We ran r2SCAN meta-GGA on Fe on Si's site in 3C-SiC [F-43m] (charge +1, 1 unpaired electron) and found that its on-site force constant of Fe along the softest direction is 19.4 eV/Å², its Fe self-force constant in the principal direction of intermediate stiffness is 19.4 eV/Å² and its on-site IFC of Fe (stiffest axis) is 24.4 eV/Å².

We ran HSE06 hybrid DFT on interstitial Fe in wurtzite AlN [P63mc] (charge +2) and found that its on-site force constant of Fe along the softest direction is 22.4 eV/Å², its Fe self-force constant in the principal direction of intermediate stiffness is 30.0 eV/Å² and its on-site IFC of Fe (stiffest axis) is 30.0 eV/Å².

We ran DFT (PBEsol) on interstitial Fe (Fe_{i}) in cubic diamond (C) (neutral defect with 2 unpaired electrons) (remark: from a small supercell, whose images affect the defect strongly) and found that its on-site force constant of Fe along the softest direction is 40.9 eV/Å², its Fe self-force constant in the principal direction of intermediate stiffness is 48.7 eV/Å² and its on-site IFC of Fe (stiffest axis) is 68.1 eV/Å².

We ran DFT (PBEsol) on Fe on Ga's site in ZnInGaO4 [R3m] (ordered model, neutral, 5 unpaired electrons) and found that its on-site force constant of Fe along the softest direction is 13.7 eV/Å², its Fe self-force constant in the principal direction of intermediate stiffness is 18.0 eV/Å² and its on-site IFC of Fe (stiffest axis) is 18.0 eV/Å².

We ran HSE06 hybrid DFT on interstitial Fe (Fe_{i}) in alpha-Ga2O3 [R-3c] (q = +2, spin state 2S = 4) and found that its on-site force constant of Fe along the softest direction is 16.9 eV/Å², its Fe self-force constant in the principal direction of intermediate stiffness is 16.9 eV/Å² and its on-site IFC of Fe (stiffest axis) is 20.4 eV/Å².